Crystal  Symmetry  Theory  Total (electronic + ionic) dielectric constant
Gd₂Si₂O₇  P2₁/c  r2SCAN, with HSE06's ε∞  13
Ga₂SrAs₂O  Pmn2₁  r2SCANh  12